First-principles data

[SevenNet-0 (machine-learned potential)] Fe3 Pb1 in P6₃/mmc, #194: C44 = 30.93 GPa, Poisson's ratio (Hill) = 0.368, polycrystalline longitudinal elastic wave velocity vl = 2.745 km/s, isotropic aggregate VS = 1.254 km/s, Debye temperature from elastic constants = 172.9 K
[GGA-PBEsol] ordered HgS₀.₇₅Se₀.₂₅ in P-4m2, #115: C44 = 22.37 GPa, Poisson's ratio (Hill) = 0.381, polycrystalline longitudinal elastic wave velocity vl = 3.178 km/s, isotropic aggregate VS = 1.394 km/s, Debye temperature from elastic constants = 157.4 K
[SevenNet-l3i5 (machine-learned potential)] Fe5 Ir1 Si2 in P-4m2, #115: C44 = 107.8 GPa, Poisson's ratio (Hill) = 0.405, polycrystalline longitudinal elastic wave velocity vl = 6.027 km/s, isotropic aggregate VS = 2.413 km/s, Debye temperature from elastic constants = 362.0 K
[SevenNet-0 (machine-learned potential)] Al1 Co2 Pd2 Ti2 Zn1 in P-4m2, #115: C44 = 50.11 GPa, Poisson's ratio (Hill) = 0.410, polycrystalline longitudinal elastic wave velocity vl = 5.001 km/s, isotropic aggregate VS = 1.956 km/s, Debye temperature from elastic constants = 276.0 K
[PET-OMat-S (machine-learned potential)] Al5 As3 N2 in R3m, #160: C44 = 34.30 GPa, Poisson's ratio (Hill) = 0.327, empirically predicted hardness HV = 5.060 GPa, polycrystalline longitudinal elastic wave velocity vl = 6.008 km/s, isotropic aggregate VS = 3.045 km/s, Debye temperature from elastic constants = 389.1 K
[GGA-PBEsol] Cu3 Ga1 in Pm-3m, #221: C44 = 81.72 GPa, Poisson's ratio (Hill) = 0.353, polycrystalline longitudinal elastic wave velocity vl = 4.927 km/s, isotropic aggregate VS = 2.349 km/s, Debye temperature from elastic constants = 343.5 K
[MACE-MPA-0 (machine-learned potential)] Li1 O4 Sc1 Zn2 in I-42m, #121, lattice fixed to that of LiZn₂GaO₄: C44 = 58.35 GPa, Poisson's ratio (Hill) = 0.370, polycrystalline longitudinal elastic wave velocity vl = 6.408 km/s, isotropic aggregate VS = 2.909 km/s, Debye temperature from elastic constants = 428.3 K
[PET-OMAD-S (machine-learned potential)] Hg3Se2Te in P31m: C44 = 10.31 GPa, Poisson's ratio (Hill) = 0.378, polycrystalline longitudinal elastic wave velocity vl = 2.771 km/s, isotropic aggregate VS = 1.227 km/s, Debye temperature from elastic constants = 131.7 K
[r²SCAN] BeFe2Si in P4/mmm (remark: doubtful: differences from other cells or methods may come from unequal k-meshes, smearings or other settings): C44 = 156.4 GPa
[HSE06] Al1 Gd1 Pd1 in P-62m, #189: C44 = 47.36 GPa, maximum site-projected spin moment = 7.161 μ_B
[PET-OMat-S (machine-learned potential)] ZrHf2N in P4/nmm: C44 = 84.53 GPa, Poisson's ratio (Hill) = 0.271, polycrystalline longitudinal elastic wave velocity vl = 4.453 km/s, isotropic aggregate VS = 2.497 km/s, Debye temperature from elastic constants = 319.1 K
[MACE-MPA-0 (machine-learned potential)] Co2 Y1 Zr2 in I4/mmm, #139: C44 = 28.35 GPa, Poisson's ratio (Hill) = 0.365, polycrystalline longitudinal elastic wave velocity vl = 4.737 km/s, isotropic aggregate VS = 2.185 km/s, Debye temperature from elastic constants = 271.3 K
[MACE-MPA-0 (machine-learned potential)] Mg2 Pb1 S3 in P-3m1, #164: C44 = 41.63 GPa, Poisson's ratio (Hill) = 0.264, polycrystalline longitudinal elastic wave velocity vl = 4.910 km/s, isotropic aggregate VS = 2.782 km/s, Debye temperature from elastic constants = 334.8 K
[MACE-MPA-0 (machine-learned potential)] Be1 Cd5 S5 Te1 in P3m1, #156: C44 = 12.12 GPa, Poisson's ratio (Hill) = 0.396
[PET-OMAD-S (machine-learned potential)] HfTaVN3 in P3m1: C44 = 186.5 GPa, Poisson's ratio (Hill) = 0.310, polycrystalline longitudinal elastic wave velocity vl = 5.827 km/s, isotropic aggregate VS = 3.057 km/s, Debye temperature from elastic constants = 470.5 K
[r²SCAN] LaCe2SnO in P4/mmm (remark: doubtful): C44 = 31.58 GPa, Poisson's ratio (Hill) = 0.285, polycrystalline longitudinal elastic wave velocity vl = 3.945 km/s, isotropic aggregate VS = 2.164 km/s, Debye temperature from elastic constants = 246.2 K